Computed values

copper [Fm-3m], relaxed [111] tensile loading at a fixed hydrostatic pressure of −2 GPa, stress and strain measured from equilibrium at that pressure
functional: r²SCAN
remark: not checked against measurements; in r2SCAN an instability sets in before the peak
tensile σ_ideal (first true-stress peak): 22.2 GPa
engineering strain corresponding to the ideal tensile strength: 22.5 %

one H2O molecule on free-standing monolayer 1H-WSe2 with two Se vacancies, one in each face and as close as they can be, dissociated and chemisorbed
functional: r²SCAN+rVV10
remark: one such state, which may not be the lowest
computed Γ-point band gap (79-atom sheet supercell): 1.24 eV

the gas-phase dissociation InMe(AsH3) → In(AsH3) + CH3
functional: r²SCAN-D4//ωB97X-D3(BJ)
remark: not checked against measurements
D_0: 2.04 eV

In-Ga-O in the amorphous phase (In:Ga at. ratio 3:1), O atom (bonded to 2 In and 1 Ga; 3.70 Å from the defect) at interstitial H (charge +1; as a hydroxyl; nearest metals Ga at 2.3 Å, In at 2.6 Å, In at 2.8 Å, In at 3.0 Å and In at 3.0 Å)
functional: r²SCAN
remark: such values missed their lab check; a learned potential made the glass
NQCC C_Q for ¹⁷O: 4.48 MHz
quadrupolar asymmetry: 0.66